compound	system	method	remark	result
reaction H₂O₂(aq) + Si(OH)₃(Si(GeH₃)₂(SiH₃))(aq) → H₂O(aq) + Si(OH)₃(OSi(GeH₃)₂(SiH₃))(aq)	in pure water, 1 M undissociated molecules, continuum solvation only	ωB97M-V/SMD//B3LYP-D4	checked against only a few measurements	free-energy change ΔG from reactants to products at 25 °C -512.5 kJ/mol; ΔE_rxn (electronic) -528.8 kJ/mol
process HF + SiF₃(CH₂CH₂SiH₃) → SiH₃(CH₂CH₃) + SiF₄ in the aqueous phase	in pure water, 1 M undissociated molecules, continuum solvation only	PBE0-D3(BJ)/SMD//B3LYP-D4	checked against only a few measurements; the continuum hydrates HF too weakly	free-energy change ΔG from reactants to products at 25 °C -98.1 kJ/mol
reaction Si(OH)₃(OCH₂CH₃) + H₃PO₄ → CH₃CH₂OH + Si(OH)₃(OP(O)(OH)₂) in water	in pure water, 1 M undissociated molecules, continuum solvation only	LC-ωPBE-D3(BJ)/SMD//B3LYP-D4	checked against only a few measurements	free-energy change ΔG from reactants to products at 25 °C -3.3 kJ/mol
process Br₂ + GeH₂(GeH₃)₂ → GeH₃Br + GeH₂Br(GeH₃) in the aqueous phase	in pure water, 1 M undissociated molecules, continuum solvation only	r²SCAN-D4/SMD//B3LYP-D4	checked against only a few measurements	free-energy change ΔG from reactants to products at 25 °C -236.3 kJ/mol
process NH₂OH + SiH(SiH₃)(OSiH₃)₂ → SiH(ONH₂)(OSiH₃)₂ + SiH₄ in the aqueous phase	in pure water, 1 M undissociated molecules, continuum solvation only	ωB97M-V/SMD//B3LYP-D4	checked against only a few measurements	free-energy change ΔG from reactants to products at 25 °C -121.4 kJ/mol; ΔE_rxn (electronic) -125.4 kJ/mol
process HOCl + SiH(GeH₃)₃ → HCl + Si(OH)(GeH₃)₃ in the aqueous phase	in pure water, 1 M undissociated molecules, continuum solvation only	DLPNO-CCSD(T)/CBS//B3LYP-D4 plus ωB97M-V/SMD solvation	checked against only a few measurements	free-energy change ΔG from reactants to products at 25 °C -317.3 kJ/mol
the aqueous reaction Si(CH3)2(OSiH3)(CH2CH2CF3) + H2O → Si(OH)(CH3)2(CH2CH2CF3) + SiH3(OH)	undissociated molecules at 1 mol/L in pure water, no explicit solvent	r²SCAN-D4/SMD//B3LYP-D4	checked against only a few measurements	free-energy change ΔG from reactants to products at 25 °C 8.2 kJ/mol
process NH₂OH + SiH(GeH₃)₃ → SiH(GeH₃)₂(ONH₂) + GeH₄ in the aqueous phase	in pure water, 1 M undissociated molecules, continuum solvation only	PBE0-D3(BJ)/SMD//B3LYP-D4	checked against only a few measurements	free-energy change ΔG from reactants to products at 25 °C -23.8 kJ/mol
transformation of SiF₃(OGa(OH)₂(H₂O)) into SiF₄ and Ga(OH)₃(H₂O) by reaction with HF under aqueous conditions	in pure water, 1 M undissociated molecules, continuum solvation only	ωB97M-V/SMD//B3LYP-D4	checked against only a few measurements; the continuum hydrates HF too weakly	free-energy change ΔG from reactants to products at 25 °C 9.2 kJ/mol; ΔE_rxn (electronic) 22.5 kJ/mol
the aqueous reaction NH2OH + GeH(SiH3)3 → GeH(ONH2)(SiH3)2 + SiH4	undissociated molecules at 1 mol/L in pure water, no explicit solvent	ωB97M-V/SMD//B3LYP-D4	checked against only a few measurements	free-energy change ΔG from reactants to products at 25 °C 10.7 kJ/mol; ΔE_rxn (electronic) 18.0 kJ/mol
the aqueous reaction HF + H4F2N2Si2 (SMILES F[Si]1(F)N[SiH2]N1) → SiF3(NHSiH2NH2)	undissociated molecules at 1 mol/L in pure water, no explicit solvent	ωB97M-V/C-PCM//B3LYP-D4	checked against only a few measurements	free-energy change ΔG from reactants to products at 25 °C -122.6 kJ/mol
formation of ScF(OH)(OOH)(H₂O) and Sc(OH)₃(H₂O) from H₂O₂ and Sc(OH)₂(OScF(OH)(H₂O))(H₂O) in aqueous solution	in pure water, 1 M undissociated molecules, continuum solvation only	LC-ωPBE-D3(BJ)/SMD//B3LYP-D4	checked against only a few measurements	free-energy change ΔG from reactants to products at 25 °C 28.9 kJ/mol
the aqueous reaction SiH(CH3)2(OSiH3) + H2O → SiH(OH)(CH3)2 + SiH3(OH)	undissociated molecules at 1 mol/L in pure water, no explicit solvent	r²SCAN-D4/SMD//B3LYP-D4	checked against only a few measurements	free-energy change ΔG from reactants to products at 25 °C 6.0 kJ/mol
the aqueous reaction SiF(OH)2(CH3) + NH2OH → CH4 + SiF(OH)2(ONH2)	undissociated molecules at 1 mol/L in pure water, no explicit solvent	DLPNO-CCSD(T)/CBS//B3LYP-D4 plus ωB97M-V/SMD solvation	checked against only a few measurements	free-energy change ΔG from reactants to products at 25 °C -81.9 kJ/mol
process HBr + Al(OH)₂(PH₂)(H₂O) → PH₃ + AlBr(OH)₂(H₂O) in the aqueous phase	in pure water, 1 M undissociated molecules, continuum solvation only	ωB97M-V/C-PCM//B3LYP-D4	checked against only a few measurements	free-energy change ΔG from reactants to products at 25 °C -131.0 kJ/mol
process HBr + Zn(OH)(SH)(H₂O)₂ → H₂S + ZnBr(OH)(H₂O)₂ in the aqueous phase	in pure water, 1 M undissociated molecules, continuum solvation only	PBE0-D3(BJ)/SMD//B3LYP-D4	checked against only a few measurements	free-energy change ΔG from reactants to products at 25 °C -69.1 kJ/mol
the aqueous reaction NH2OH + Ge(SiH3)4 → Ge(ONH2)(SiH3)3 + SiH4	undissociated molecules at 1 mol/L in pure water, no explicit solvent	PBE0-D3(BJ)/SMD//B3LYP-D4	checked against only a few measurements	free-energy change ΔG from reactants to products at 25 °C 37.7 kJ/mol
aqueous reaction H3PO4 + In(OH)2(NHInF2(H2O))(H2O) → P(O)(OH)2(OInF2(H2O)) + In(OH)2(NH2)(H2O)	in pure water, 1 M undissociated molecules, continuum solvation only	DLPNO-CCSD(T)/CBS//B3LYP-D4 plus ωB97M-V/SMD solvation	checked against only a few measurements	free-energy change ΔG from reactants to products at 25 °C -26.5 kJ/mol
process S(O)₂(OH)(OOH) + Ge(OH)(GeH₃)₃ → H₂SO₄ + Ge(OH)(GeH₃)₂(OGeH₃) in the aqueous phase	in pure water, 1 M undissociated molecules, continuum solvation only	r²SCAN-D4/SMD//B3LYP-D4	checked against only a few measurements	free-energy change ΔG from reactants to products at 25 °C -371.7 kJ/mol
process HF + SiF₃(CH₂OH) → CH₃OH + SiF₄ in the aqueous phase	in pure water, 1 M undissociated molecules, continuum solvation only	LC-ωPBE-D3(BJ)/SMD//B3LYP-D4	checked against only a few measurements; the continuum hydrates HF too weakly	free-energy change ΔG from reactants to products at 25 °C -115.6 kJ/mol
the aqueous reaction HBr + Zn(OH)(SeH)(H2O)2 → ZnBr(OH)(H2O)2 + SeH2	undissociated molecules at 1 mol/L in pure water, no explicit solvent	ωB97M-V/SMD//B3LYP-D4	checked against only a few measurements	free-energy change ΔG from reactants to products at 25 °C -57.0 kJ/mol; ΔE_rxn (electronic) -56.6 kJ/mol
aqueous process yielding Si(OCH₃)(OSiH₃)₂(OP(O)(OH)₂) + SiH₃(OH) from Si(OCH₃)(OSiH₃)₃ + H₃PO₄	in pure water, 1 M undissociated molecules, continuum solvation only	DLPNO-CCSD(T)/CBS//B3LYP-D4 plus ωB97M-V/SMD solvation	checked against only a few measurements	free-energy change ΔG from reactants to products at 25 °C 8.8 kJ/mol
the aqueous reaction H3PO4 + Sn(OH)(OSnOH) → P(O)(OH)2(OSnOH) + Sn(OH)2	undissociated molecules at 1 mol/L in pure water, no explicit solvent	ωB97M-V/SMD//B3LYP-D4	checked against only a few measurements	free-energy change ΔG from reactants to products at 25 °C -48.7 kJ/mol; ΔE_rxn (electronic) -48.5 kJ/mol
transformation of Si(OH)₃(Ge(SiH₃)₃) into SiF(OH)₃ and GeH(SiH₃)₃ by reaction with HF under aqueous conditions	in pure water, 1 M undissociated molecules, continuum solvation only	ωB97M-V/C-PCM//B3LYP-D4	checked against only a few measurements	free-energy change ΔG from reactants to products at 25 °C -135.0 kJ/mol
process CH₃C(O)OOH + SiF₃(SiH₂SiH₃) → CH₃COOH + SiF₃(OSiH₂SiH₃) in the aqueous phase	in pure water, 1 M undissociated molecules, continuum solvation only	ωB97M-V/C-PCM//B3LYP-D4	checked against only a few measurements	free-energy change ΔG from reactants to products at 25 °C -528.8 kJ/mol
reaction H₃PO₄(aq) + Zr(OH)₃(OZrF(OH)₂)(aq) → ZrF(OH)₂(OP(O)(OH)₂)(aq) + Zr(OH)₄(aq)	in pure water, 1 M undissociated molecules, continuum solvation only	ωB97M-V/SMD//B3LYP-D4	checked against only a few measurements	free-energy change ΔG from reactants to products at 25 °C -12.9 kJ/mol; ΔE_rxn (electronic) -7.0 kJ/mol
process HF + Si(OH)₃(SiH₂SiH₃) → SiF(OH)₃ + Si₂H₆ in the aqueous phase	in pure water, 1 M undissociated molecules, continuum solvation only	ωB97M-V/C-PCM//B3LYP-D4	checked against only a few measurements	free-energy change ΔG from reactants to products at 25 °C -162.2 kJ/mol
aqueous reaction Si(NH2)3(OSi(OH)3) + H3PO4 → Si(OH)(NH2)3 + Si(OH)3(OP(O)(OH)2)	in pure water, 1 M undissociated molecules, continuum solvation only	LC-ωPBE-D3(BJ)/SMD//B3LYP-D4	checked against only a few measurements	free-energy change ΔG from reactants to products at 25 °C 15.1 kJ/mol
process HF + GeF₂(OH)(OSiH₃) → SiH₃(OH) + GeF₃(OH) in the aqueous phase	in pure water, 1 M undissociated molecules, continuum solvation only	ωB97M-V/C-PCM//B3LYP-D4	checked against only a few measurements	free-energy change ΔG from reactants to products at 25 °C -4.9 kJ/mol
reaction SiF₂(NH₂)(N(SiH₃)₂) + H₂O₂ = SiF₂(NH₂)(OOH) + SiH₃(NHSiH₃) (aqueous, as written)	in pure water, 1 M undissociated molecules, continuum solvation only	r²SCAN-D4/SMD//B3LYP-D4	checked against only a few measurements	free-energy change ΔG from reactants to products at 25 °C -17.9 kJ/mol
formation of AlFCl₂(H₂O) and Al(OH)₃(H₂O) from HF and Al(OH)₂(OAlCl₂(H₂O))(H₂O) in aqueous solution	in pure water, 1 M undissociated molecules, continuum solvation only	PBE0-D3(BJ)/SMD//B3LYP-D4	checked against only a few measurements; the continuum hydrates HF too weakly	free-energy change ΔG from reactants to products at 25 °C -5.7 kJ/mol
aqueous process yielding SiF₃(OP(O)(OH)₂) + Ti(OH)₄ from H₃PO₄ + Ti(OH)₃(OSiF₃)	in pure water, 1 M undissociated molecules, continuum solvation only	PBE0-D3(BJ)/SMD//B3LYP-D4	checked against only a few measurements	free-energy change ΔG from reactants to products at 25 °C 41.5 kJ/mol